First-principles data

crystal & space group & system & theory & remark & result \\
\hline
Ge2SeTe & R3m & (11-20) surface, 4.1 Å film & HSE06 hybrid DFT & - & ⟨dNN⟩ 2.621 Å; distance between the top and bottom atomic planes of the slab 2.011 Å; closest atom–atom distance 2.552 Å \\
tetragonal Nb1 Ta8 (110) & I4/mmm, #139 & 20.9 Å film & r2SCAN meta-GGA & - & ⟨dNN⟩ 2.820 Å; distance between the top and bottom atomic planes of the slab 18.51 Å; closest atom–atom distance 2.756 Å \\
Rh2O3(II)-type In2O3 (010) & - & 11.1 Å film & r2SCAN meta-GGA & - & ⟨dNN⟩ 2.116 Å; distance between the top and bottom atomic planes of the slab 10.52 Å; closest atom–atom distance 2.018 Å \\
orthorhombic Au1 Ga2 Sn1 Sr1 (100) & Imm2, #44 & 8.7 Å film & r2SCAN meta-GGA & - & ⟨dNN⟩ 2.781 Å; distance between the top and bottom atomic planes of the slab 7.001 Å; closest atom–atom distance 2.574 Å \\
tetragonal Ga3 Ni1 Sr1 (100) & I4mm, #107 & 10.7 Å film & r2SCAN meta-GGA & - & ⟨dNN⟩ 2.564 Å; distance between the top and bottom atomic planes of the slab 8.834 Å; closest atom–atom distance 2.366 Å \\
MgZn4Se5 & I-4 & (100) surface, 9.0 Å film & HSE06 hybrid DFT & - & ⟨dNN⟩ 2.359 Å; distance between the top and bottom atomic planes of the slab 8.845 Å; closest atom–atom distance 2.256 Å \\
orthorhombic Hg1 S1 Se2 Zn2 (010) & Imm2, #44 & 8.1 Å film & HSE06 hybrid DFT & - & ⟨dNN⟩ 2.402 Å; distance between the top and bottom atomic planes of the slab 6.549 Å; closest atom–atom distance 2.319 Å \\
orthorhombic Al1 O1 Ti3 (110) & Cmcm, #63 & 5.8 Å film & r2SCAN meta-GGA & - & ⟨dNN⟩ 2.144 Å; distance between the top and bottom atomic planes of the slab 4.719 Å; closest atom–atom distance 1.932 Å \\
hexagonal Ba3 Cr1 N3 (0001) & P63/m, #176 & 13.5 Å film & r2SCAN meta-GGA & - & ⟨dNN⟩ 2.159 Å; distance between the top and bottom atomic planes of the slab 10.90 Å; closest atom–atom distance 1.710 Å \\
monoclinic Mo1 N3 Zr2 (100) & C2/m, #12 & 5.7 Å film & r2SCAN meta-GGA & - & ⟨dNN⟩ 2.101 Å; distance between the top and bottom atomic planes of the slab 4.012 Å; closest atom–atom distance 1.939 Å \\
tetragonal Ir5 W4 Zn1 (110) & P4/mmm, #123 & 7.8 Å film & r2SCAN meta-GGA & - & ⟨dNN⟩ 2.637 Å; distance between the top and bottom atomic planes of the slab 6.475 Å; closest atom–atom distance 2.584 Å \\
hexagonal Al3 Pt1 Ta2 (10-10) & P63/mmc, #194 & 8.9 Å film & r2SCAN meta-GGA & - & ⟨dNN⟩ 2.598 Å; distance between the top and bottom atomic planes of the slab 7.768 Å; closest atom–atom distance 2.396 Å \\
tetragonal Np1 O1 Se1 (100) & P4/nmm, #129 & 5.7 Å film & DFT (PBEsol) & - & ⟨dNN⟩ 2.407 Å; distance between the top and bottom atomic planes of the slab 4.906 Å; closest atom–atom distance 2.101 Å \\
Pt6Ge3Si & Amm2 & (010) surface, 3.5 Å film & r2SCAN meta-GGA & - & ⟨dNN⟩ 2.370 Å; distance between the top and bottom atomic planes of the slab 3.789 Å; closest atom–atom distance 2.273 Å \\
hexagonal Al2 Ga1 Ge1 La2 (11-20) & P-6m2, #187 & 6.5 Å film & r2SCAN meta-GGA & - & ⟨dNN⟩ 2.738 Å; distance between the top and bottom atomic planes of the slab 4.619 Å; closest atom–atom distance 2.458 Å \\
monoclinic Al3 C6 Ga5 & Pm, #6 & - & r2SCAN meta-GGA & doubtful: two programs disagree under PBEsol & ⟨dNN⟩ 1.987 Å; lattice constant a 5.829 Å; c-axis lattice parameter 8.762 Å; average distance from Ga to its 4 nearest neighbors 2.107 Å \\
Mg3 Pd1 Zn1 & - & slab model of the (110) surface, about 9 Å thick (on the ordered crystal's own axes), with Al for the outermost Mg & DFT (PBEsol) & - & ⟨dNN⟩ 2.619 Å; thickness d from the bottommost to the topmost atom 7.215 Å; distance from a substituted site to the nearest host atom in the film 2.446 Å \\
tetragonal Rh1 Sn1 Sr1 (100) & P4/nmm, #129 & 9.0 Å film & r2SCAN meta-GGA & - & ⟨dNN⟩ 2.749 Å; distance between the top and bottom atomic planes of the slab 7.396 Å; closest atom–atom distance 2.580 Å \\
Cd4SnS5 & I4/mmm & (110) surface, 10.9 Å film & r2SCAN meta-GGA & - & ⟨dNN⟩ 2.649 Å; distance between the top and bottom atomic planes of the slab 9.023 Å; closest atom–atom distance 2.601 Å \\
rhombohedral Al2 As5 B2 Ga1 (11-20) & R3m, #160 & 7.5 Å film & r2SCAN meta-GGA & - & ⟨dNN⟩ 2.229 Å; distance between the top and bottom atomic planes of the slab 6.699 Å; closest atom–atom distance 2.014 Å \\
hexagonal Ga1 Hf6 P2 (10-10) & P-62m, #189 & 18.5 Å film & r2SCAN meta-GGA & - & ⟨dNN⟩ 2.700 Å; distance between the top and bottom atomic planes of the slab 17.01 Å; closest atom–atom distance 2.618 Å \\
aragonite (CaCO3) & - & (001) surface, 15.9 Å film & HSE06 hybrid DFT & - & ⟨dNN⟩ 1.498 Å; distance between the top and bottom atomic planes of the slab 14.74 Å; closest atom–atom distance 1.258 Å \\
Mn2Fe2Co3 & I4/mmm & (001) surface, 9.9 Å film & r2SCAN meta-GGA & - & ⟨dNN⟩ 2.474 Å; distance between the top and bottom atomic planes of the slab 8.930 Å; closest atom–atom distance 2.434 Å \\
trigonal Au2 Cu1 Ni3 Sn6 (10-10) & P-3m1, #164 & 10.6 Å film & r2SCAN meta-GGA & - & ⟨dNN⟩ 2.575 Å; distance between the top and bottom atomic planes of the slab 9.361 Å; closest atom–atom distance 2.508 Å \\
CaAu3Zn3 & P63/m & (0001) surface, 8.4 Å film & r2SCAN meta-GGA & - & ⟨dNN⟩ 2.611 Å; distance between the top and bottom atomic planes of the slab 6.908 Å; closest atom–atom distance 2.534 Å \\
orthorhombic Au1 Ca1 Ga1 In1 (010) & Cmc21, #36 & 15.8 Å film & r2SCAN meta-GGA & - & ⟨dNN⟩ 2.827 Å; distance between the top and bottom atomic planes of the slab 13.99 Å; closest atom–atom distance 2.681 Å \\
Fe1 P1 Re1 & - & slab model of the (010) surface, about 8 Å thick, with Co for the outermost Fe & DFT (PBEsol) & - & ⟨dNN⟩ 2.232 Å; thickness d from the bottommost to the topmost atom 5.760 Å; distance from a substituted site to the nearest host atom in the film 2.189 Å \\
monoclinic Ba2 Bi4 Mg2 Sc1 (001) & C2/m, #12 & 7.2 Å film & r2SCAN meta-GGA & - & ⟨dNN⟩ 3.051 Å; distance between the top and bottom atomic planes of the slab 5.355 Å; closest atom–atom distance 2.875 Å \\
orthorhombic Be1 Se2 Zn1 (010) & Pmc21, #26 & 19.8 Å film & HSE06 hybrid DFT & - & ⟨dNN⟩ 2.289 Å; distance between the top and bottom atomic planes of the slab 17.90 Å; closest atom–atom distance 2.228 Å \\
orthorhombic Ag1 Au1 K2 O4 (010) & Amm2, #38 & 6.4 Å film & HSE06 hybrid DFT & - & ⟨dNN⟩ 2.135 Å; distance between the top and bottom atomic planes of the slab 4.291 Å; closest atom–atom distance 1.976 Å \\
orthorhombic Mo1 Ti3 (110) & Imma, #74 & 4.5 Å film & DFT (PBEsol) & - & ⟨dNN⟩ 2.508 Å; distance between the top and bottom atomic planes of the slab 2.098 Å; closest atom–atom distance 2.470 Å \\
orthorhombic F2 I1 O2 Rb1 (100) & Pca21, #29 & 4.2 Å film & HSE06 hybrid DFT & - & ⟨dNN⟩ 2.022 Å; distance between the top and bottom atomic planes of the slab 2.490 Å; closest atom–atom distance 1.756 Å \\